{"compound": "ZrSi2-type HfSi2", "method": "r²SCAN", "elongation of the equilibrium crystal habit": 1.02, "equilibrium morphology flatness": 1.19, "proportion of the equilibrium particle surface occupied by the dominant facet type [%]": 27.9, "⟨γ⟩_Wulff [J/m²]": 1.57, "E_f of a 5 nm nanoparticle [eV/atom]": -0.360, "equilibrium morphology sphericity": 0.95}
{"compound": "Nb2TaC2", "space_group": "R-3m", "method": "r²SCAN", "elongation of the equilibrium crystal habit": 1, "equilibrium morphology flatness": 1.031, "proportion of the equilibrium particle surface occupied by the dominant facet type [%]": 85, "⟨γ⟩_Wulff [J/m²]": 2.17, "E_f of a 5 nm nanoparticle [eV/atom]": -0.404, "equilibrium morphology sphericity": 0.84}
{"compound": "ZrGeO4", "space_group": "I41/a", "method": "r²SCAN", "elongation of the equilibrium crystal habit": 1, "equilibrium morphology flatness": 1.33, "proportion of the equilibrium particle surface occupied by the dominant facet type [%]": 35, "⟨γ⟩_Wulff [J/m²]": 1.412, "E_f of a 5 nm nanoparticle [eV/atom]": -2.684, "equilibrium morphology sphericity": 0.95}
{"compound": "Dy2CN3Cl", "space_group": "Cmmm", "method": "r2SCAN+rVV10", "elongation of the equilibrium crystal habit": 1.19, "equilibrium morphology flatness": 1.28, "proportion of the equilibrium particle surface occupied by the dominant facet type [%]": 48, "⟨γ⟩_Wulff [J/m²]": 1.06, "E_f of a 5 nm nanoparticle [eV/atom]": -1.525, "equilibrium morphology sphericity": 0.88}